| formula | system | functional | remark | result |
|---|---|---|---|---|
| gaseous NbO(OH)3 | name: trihydroxooxoniobium | binary-encounter-Bethe (BEB) theory on G0W0 levels//ωB97X-D3(BJ) | not checked against measurements | k$_{iz}$ (Maxwellian, T$_e$ = 2 eV) 1.5e-16 m³/s; k$_{iz}$ (Maxwellian, T$_e$ = 3 eV) 1.6e-15 m³/s; k$_{iz}$ (Maxwellian, T$_e$ = 5 eV) 1.2e-14 m³/s; k$_{iz}$ (Maxwellian, T$_e$ = 10 eV) 7.1e-14 m³/s |
| gaseous Pt(CO)3(NMe3) | name: tricarbonyl(trimethylamine)platinum | binary-encounter-Bethe (BEB) theory on Hartree-Fock orbitals with an ωB97M-V threshold | not checked against measurements | k$_{iz}$ (Maxwellian, T$_e$ = 2 eV) 6.7e-16 m³/s; k$_{iz}$ (Maxwellian, T$_e$ = 3 eV) 4.5e-15 m³/s; k$_{iz}$ (Maxwellian, T$_e$ = 5 eV) 2.7e-14 m³/s; k$_{iz}$ (Maxwellian, T$_e$ = 10 eV) 1.5e-13 m³/s |
| gaseous AuCl(PF3) | name: chloro(trifluorophosphine)gold | binary-encounter-Bethe (BEB) theory on G0W0 levels//ωB97X-D3(BJ) | not checked against measurements | k$_{iz}$ (Maxwellian, T$_e$ = 2 eV) 3.1e-16 m³/s; k$_{iz}$ (Maxwellian, T$_e$ = 3 eV) 2.7e-15 m³/s; k$_{iz}$ (Maxwellian, T$_e$ = 5 eV) 1.8e-14 m³/s; k$_{iz}$ (Maxwellian, T$_e$ = 10 eV) 9.6e-14 m³/s |
| gaseous Mo(OMe)3 | name: trimethoxomolybdenum | binary-encounter-Bethe (BEB) theory on Hartree-Fock orbitals with an ωB97M-V threshold | not checked against measurements | k$_{iz}$ (Maxwellian, T$_e$ = 2 eV) 5.2e-16 m³/s; k$_{iz}$ (Maxwellian, T$_e$ = 3 eV) 3.5e-15 m³/s |
| gaseous Rh(iPr-amd)(C2H4) | name: (N,N'-diisopropylacetamidinato)(ethylene)rhodium | binary-encounter-Bethe (BEB) theory on G0W0 levels//ωB97X-D3(BJ) | not checked against measurements | k$_{iz}$ (Maxwellian, T$_e$ = 2 eV) 2.6e-15 m³/s; k$_{iz}$ (Maxwellian, T$_e$ = 3 eV) 1.4e-14 m³/s; k$_{iz}$ (Maxwellian, T$_e$ = 5 eV) 7.2e-14 m³/s; k$_{iz}$ (Maxwellian, T$_e$ = 10 eV) 3.2e-13 m³/s |
| gaseous AlMe(OEt) | name: ethoxo(methyl)aluminium | binary-encounter-Bethe (BEB) theory on G0W0 levels//ωB97X-D3(BJ) | not checked against measurements | k$_{iz}$ (Maxwellian, T$_e$ = 2 eV) 6.1e-16 m³/s; k$_{iz}$ (Maxwellian, T$_e$ = 3 eV) 3.9e-15 m³/s; k$_{iz}$ (Maxwellian, T$_e$ = 5 eV) 2.2e-14 m³/s; k$_{iz}$ (Maxwellian, T$_e$ = 10 eV) 1.1e-13 m³/s |
| gaseous VMe | name: methylvanadium | binary-encounter-Bethe (BEB) theory on G0W0 levels//ωB97X-D3(BJ) | not checked against measurements | k$_{iz}$ (Maxwellian, T$_e$ = 2 eV) 9.9e-16 m³/s; k$_{iz}$ (Maxwellian, T$_e$ = 3 eV) 5e-15 m³/s; k$_{iz}$ (Maxwellian, T$_e$ = 5 eV) 2.2e-14 m³/s; k$_{iz}$ (Maxwellian, T$_e$ = 10 eV) 8.3e-14 m³/s |
| gaseous MnMe(CO)4 | name: tetracarbonyl(methyl)manganese | binary-encounter-Bethe (BEB) theory on G0W0 levels//ωB97X-D3(BJ) | not checked against measurements | k$_{iz}$ (Maxwellian, T$_e$ = 2 eV) 5e-16 m³/s; k$_{iz}$ (Maxwellian, T$_e$ = 3 eV) 3.4e-15 m³/s; k$_{iz}$ (Maxwellian, T$_e$ = 5 eV) 2.1e-14 m³/s; k$_{iz}$ (Maxwellian, T$_e$ = 10 eV) 1.2e-13 m³/s |
| gaseous Zr(NEtMe)2 | name: bis(ethylmethylamido)zirconium | binary-encounter-Bethe (BEB) theory on G0W0 levels//ωB97X-D3(BJ) | not checked against measurements; a ground state's spin is unsure; spin-contaminated | k$_{iz}$ (Maxwellian, T$_e$ = 2 eV) 4.3e-15 m³/s; k$_{iz}$ (Maxwellian, T$_e$ = 3 eV) 1.7e-14 m³/s; k$_{iz}$ (Maxwellian, T$_e$ = 5 eV) 6.8e-14 m³/s; k$_{iz}$ (Maxwellian, T$_e$ = 10 eV) 2.6e-13 m³/s |
| gaseous ZrCpH2 | name: (cyclopentadienyl)dihydridozirconium | binary-encounter-Bethe (BEB) theory on G0W0 levels//ωB97X-D3(BJ) | not checked against measurements | k$_{iz}$ (Maxwellian, T$_e$ = 2 eV) 1.3e-15 m³/s; k$_{iz}$ (Maxwellian, T$_e$ = 3 eV) 7.4e-15 m³/s; k$_{iz}$ (Maxwellian, T$_e$ = 5 eV) 3.7e-14 m³/s; k$_{iz}$ (Maxwellian, T$_e$ = 10 eV) 1.5e-13 m³/s |
| gaseous GaCl(OH)2 | name: chlorodihydroxogallium | binary-encounter-Bethe (BEB) theory on G0W0 levels//ωB97X-D3(BJ) | not checked against measurements | k$_{iz}$ (Maxwellian, T$_e$ = 2 eV) 1.2e-16 m³/s; k$_{iz}$ (Maxwellian, T$_e$ = 3 eV) 1.3e-15 m³/s; k$_{iz}$ (Maxwellian, T$_e$ = 5 eV) 1e-14 m³/s; k$_{iz}$ (Maxwellian, T$_e$ = 10 eV) 5.9e-14 m³/s |
| gaseous CrOCl | name: chlorooxochromium | binary-encounter-Bethe (BEB) theory on G0W0 levels//ωB97X-D3(BJ) | not checked against measurements | k$_{iz}$ (Maxwellian, T$_e$ = 2 eV) 1.6e-16 m³/s; k$_{iz}$ (Maxwellian, T$_e$ = 3 eV) 1.5e-15 m³/s; k$_{iz}$ (Maxwellian, T$_e$ = 5 eV) 1e-14 m³/s; k$_{iz}$ (Maxwellian, T$_e$ = 10 eV) 5.5e-14 m³/s |
| gaseous VH3 | name: vanadium trihydride | binary-encounter-Bethe (BEB) theory on Hartree-Fock orbitals with an ωB97M-V threshold | not checked against measurements; its ionization threshold is unsure | k$_{iz}$ (Maxwellian, T$_e$ = 2 eV) 1.8e-16 m³/s; k$_{iz}$ (Maxwellian, T$_e$ = 3 eV) 1.5e-15 m³/s; k$_{iz}$ (Maxwellian, T$_e$ = 5 eV) 9.5e-15 m³/s |
| gaseous CClBr2 | name: dibromochloromethyl radical | binary-encounter-Bethe (BEB) theory on G0W0 levels//ωB97X-D3(BJ) | not checked against measurements | k$_{iz}$ (Maxwellian, T$_e$ = 2 eV) 4.3e-16 m³/s; k$_{iz}$ (Maxwellian, T$_e$ = 3 eV) 3.4e-15 m³/s; k$_{iz}$ (Maxwellian, T$_e$ = 5 eV) 2.1e-14 m³/s; k$_{iz}$ (Maxwellian, T$_e$ = 10 eV) 1e-13 m³/s |
| gaseous RuO | name: ruthenium monoxide | binary-encounter-Bethe (BEB) theory on G0W0 levels//ωB97X-D3(BJ) | not checked against measurements | k$_{iz}$ (Maxwellian, T$_e$ = 2 eV) 5.4e-16 m³/s; k$_{iz}$ (Maxwellian, T$_e$ = 3 eV) 3.3e-15 m³/s; k$_{iz}$ (Maxwellian, T$_e$ = 5 eV) 1.6e-14 m³/s; k$_{iz}$ (Maxwellian, T$_e$ = 10 eV) 6.9e-14 m³/s |
| gaseous ZnMe(hmds) | name: (bis(trimethylsilyl)amido)(methyl)zinc | binary-encounter-Bethe (BEB) theory on G0W0 levels//ωB97X-D3(BJ) | not checked against measurements | k$_{iz}$ (Maxwellian, T$_e$ = 2 eV) 8.2e-16 m³/s; k$_{iz}$ (Maxwellian, T$_e$ = 3 eV) 6.8e-15 m³/s; k$_{iz}$ (Maxwellian, T$_e$ = 5 eV) 4.6e-14 m³/s; k$_{iz}$ (Maxwellian, T$_e$ = 10 eV) 2.4e-13 m³/s |
| gaseous HfF4(AsH3) | name: (arsine)tetrafluorohafnium | binary-encounter-Bethe (BEB) theory on G0W0 levels//ωB97X-D3(BJ) | not checked against measurements | k$_{iz}$ (Maxwellian, T$_e$ = 2 eV) 8.6e-17 m³/s; k$_{iz}$ (Maxwellian, T$_e$ = 3 eV) 1.1e-15 m³/s; k$_{iz}$ (Maxwellian, T$_e$ = 5 eV) 1e-14 m³/s; k$_{iz}$ (Maxwellian, T$_e$ = 10 eV) 6.7e-14 m³/s |
| gaseous Sn(OMe)2 | name: dimethoxotin | binary-encounter-Bethe (BEB) theory on G0W0 levels//ωB97X-D3(BJ) | not checked against measurements | k$_{iz}$ (Maxwellian, T$_e$ = 2 eV) 4e-16 m³/s; k$_{iz}$ (Maxwellian, T$_e$ = 3 eV) 3.1e-15 m³/s; k$_{iz}$ (Maxwellian, T$_e$ = 5 eV) 2e-14 m³/s; k$_{iz}$ (Maxwellian, T$_e$ = 10 eV) 9.9e-14 m³/s |
| gaseous V(iPr)Cl3 | name: trichloro(isopropyl)vanadium | binary-encounter-Bethe (BEB) theory on Hartree-Fock orbitals with an ωB97M-V threshold | not checked against measurements; its ionization threshold is unsure | k$_{iz}$ (Maxwellian, T$_e$ = 2 eV) 3.1e-16 m³/s; k$_{iz}$ (Maxwellian, T$_e$ = 3 eV) 2.9e-15 m³/s; k$_{iz}$ (Maxwellian, T$_e$ = 5 eV) 2.2e-14 m³/s; k$_{iz}$ (Maxwellian, T$_e$ = 10 eV) 1.2e-13 m³/s |
| gaseous SeMe(tBu) | name: (tert-butyl)(methyl)selenium | binary-encounter-Bethe (BEB) theory on Hartree-Fock orbitals with an ωB97M-V threshold | not checked against measurements | k$_{iz}$ (Maxwellian, T$_e$ = 2 eV) 7.9e-16 m³/s; k$_{iz}$ (Maxwellian, T$_e$ = 3 eV) 4.9e-15 m³/s; k$_{iz}$ (Maxwellian, T$_e$ = 5 eV) 2.7e-14 m³/s; k$_{iz}$ (Maxwellian, T$_e$ = 10 eV) 1.3e-13 m³/s |
| gaseous BMe2(OSiMe3) | name: dimethyl(trimethylsiloxy)borane | binary-encounter-Bethe (BEB) theory on G0W0 levels//ωB97X-D3(BJ) | not checked against measurements | k$_{iz}$ (Maxwellian, T$_e$ = 2 eV) 3.5e-16 m³/s; k$_{iz}$ (Maxwellian, T$_e$ = 3 eV) 3.5e-15 m³/s; k$_{iz}$ (Maxwellian, T$_e$ = 5 eV) 2.6e-14 m³/s; k$_{iz}$ (Maxwellian, T$_e$ = 10 eV) 1.5e-13 m³/s |
| gaseous Fe(CO)4(PF3) | name: tetracarbonyl(trifluorophosphine)iron | binary-encounter-Bethe (BEB) theory on Hartree-Fock orbitals with an ωB97M-V threshold | not checked against measurements; its ionization threshold is unsure | k$_{iz}$ (Maxwellian, T$_e$ = 2 eV) 2.2e-16 m³/s; k$_{iz}$ (Maxwellian, T$_e$ = 3 eV) 1.6e-15 m³/s; k$_{iz}$ (Maxwellian, T$_e$ = 5 eV) 1.1e-14 m³/s; k$_{iz}$ (Maxwellian, T$_e$ = 10 eV) 7.6e-14 m³/s |
| gaseous ZrCp(NH2)3 | name: triamido(cyclopentadienyl)zirconium | binary-encounter-Bethe (BEB) theory on G0W0 levels//ωB97X-D3(BJ) | not checked against measurements | k$_{iz}$ (Maxwellian, T$_e$ = 2 eV) 1.2e-15 m³/s; k$_{iz}$ (Maxwellian, T$_e$ = 3 eV) 7.9e-15 m³/s; k$_{iz}$ (Maxwellian, T$_e$ = 5 eV) 4.4e-14 m³/s; k$_{iz}$ (Maxwellian, T$_e$ = 10 eV) 2e-13 m³/s |
| gaseous SiMe3(OPh) | name: trimethyl(phenoxy)silane | binary-encounter-Bethe (BEB) theory on G0W0 levels//ωB97X-D3(BJ) | not checked against measurements | k$_{iz}$ (Maxwellian, T$_e$ = 2 eV) 7.8e-16 m³/s; k$_{iz}$ (Maxwellian, T$_e$ = 3 eV) 6e-15 m³/s; k$_{iz}$ (Maxwellian, T$_e$ = 5 eV) 3.8e-14 m³/s; k$_{iz}$ (Maxwellian, T$_e$ = 10 eV) 2e-13 m³/s |